an unsupported (101) nanosheet comprising 8 cationic layers of orthorhombic Pca21-HfO2 ([001] polar axis, 1×2 in-plane cell, 3 OH⁻ per 73 Å² cell bound to the positive side, each balanced by one H⁺ bound to the negative side) was studied in LDA on r2SCAN+rVV10 geometries (remark: not checked against measurements; sensitive to the arrangement of H), where its ΔE_vac (P+ surface minus P− surface) equals 0.78 eV.

an unsupported (011) nanosheet comprising 8 cationic layers of orthorhombic Pca21-ZrO2 (polar axis [001], HF-covered surfaces (1 HF/38 Å² each)) was studied in r2SCAN on r2SCAN+rVV10 geometries (remark: not checked against measurements; it may have no barrier to the lower form; sensitive to the arrangement of H; only metastable), where its ΔE_vac (P+ surface minus P− surface) equals -1.80 eV.

Within LDA on r2SCAN+rVV10 geometries, a free-standing (100) film of 4 cation layers cut from polar orthorhombic (Pca21) Hf0.5Zr0.5O2 (polar axis c, Hf and Zr in alternate planes, with 2 H2O taken up on each face per 26 Å² cell) (remark: not checked against measurements; sensitive to the arrangement of H) is found to have a ΔE_vac (P+ surface minus P− surface) of -0.39 eV.